Calculated properties

| compound | method | remark | result |
|---|---|---|---|
| the reaction CH3C(CH)C(CH2)CH3* + O* → CH3C(C)C(CH2)CH3* + OH* on Ru(10-15) | harmonic transition-state theory on rev-vdW-DF2 | this method missed its lab check on barriers | log10 of the forward rate constant in s⁻¹ (200 °C, per site at unit coverages) 2.7; log10 of the forward rate constant in s⁻¹ (300 °C, per site at unit coverages) 4.5; log10 of the forward rate constant in s⁻¹ (400 °C, per site at unit coverages) 5.7; log10 of the backward rate constant in s⁻¹ (300 °C, per site at unit coverages) 1.2 |
| formation of cyclo[CCHCHCHCHCH]* and H* from C₆H₆* on the (111) surface of Mo | harmonic transition-state theory on r2SCAN+rVV10//rev-vdW-DF2 | the same calculation in rev-vdW-DF2 missed its lab check on barriers | log10 of the forward rate constant in s⁻¹ (200 °C) 2.3; log10 of the forward rate constant in s⁻¹ (300 °C) 4.3; log10 of the forward rate constant in s⁻¹ (400 °C) 5.7; log10 of the backward rate constant in s⁻¹ (300 °C, per site at unit coverages) 2.8; log10 of the reaction probability per collision from the gas (300 °C) 0.0 |